Simulation summary

HSE03 gives NbW2Mo8 in C2/m (-0.8% biaxial strain in the (010) plane) a density of states within about 0.4 eV of the Fermi level of 0.430 states/eV per atom, an energy relative to the unstrained cell of 3.734 meV/atom and a mean in-plane stress, positive in tension of -4.834 GPa.
PBEsol gives the Zr-Cd compound ZrCd₂ in I4₁/amd (-2.25% biaxial strain in the (001) plane) a density of states within about 0.4 eV of the Fermi level of 0.852 states/eV per atom, an energy relative to the unstrained cell of 7.744 meV/atom and a mean in-plane stress, positive in tension of -2.758 GPa.